Computed values

formula  space group  functional  remark  result
TiO$_2$ (100) (P4$_2$/mnm) with a cubic TlBr (100) overlayer  -  r2SCAN+rVV10  -  interfacial work of separation 0.169 J m-2; shortest interatomic distance across the interface 2.93 Å; interfacial dipole -0.421 eV
hexagonal InN (11$\bar{2}$0)/cubic SrF$_2$ (110), coincidence cell 3  -  r2SCAN+rVV10 with HSE06 band edges  -  valence band step from SrF$_2$ to InN 4.19 eV; conduction band step from SrF$_2$ to InN -4.20 eV
tetragonal AgInSe$_2$ (101) with a tetragonal MgF$_2$ (110) overlayer  -  r2SCAN+rVV10  -  interfacial work of separation 0.571 J m-2; shortest interatomic distance across the interface 2.30 Å; interfacial dipole -0.281 eV
amorphous Mg$_{0.8}$Zr$_{0.2}$O$_{1.2}$/GaN interface  -  dielectric-dependent PBE0  a learned potential made the glass  computed E$_g$ (insulator) 5.90 eV
orthorhombic Ba$_2$ZnSb$_2$ (010) with a cubic Sc$_2$O$_3$ (100) overlayer  -  r2SCAN+rVV10  -  interfacial work of separation 1.06 J m-2; shortest interatomic distance across the interface 2.33 Å; interfacial dipole -0.377 eV
CuBC$_4$N$_4$  P$\bar{4}$3m  r2SCAN  -  electronic dielectric permittivity ε$_{el}$ (r2SCAN meta-GGA) 3.12
Tb on InP(001)  -  r2SCAN with HSE06 band edges  this method failed a lab check: a barrier's change between two contacts on one III–V crystal; this method failed a lab check: a barrier's change between two nitrides or other such compounds on Si or Ge; 4f levels left out  electron barrier height -0.0271 eV; hole barrier height 1.36 eV
t-HfO$_2$ (101) with a hexagonal MoTe$_2$ (0001) overlayer  -  r2SCAN+rVV10  -  interfacial work of separation 0.525 J m-2; shortest interatomic distance across the interface 3.25 Å; interfacial dipole -0.590 eV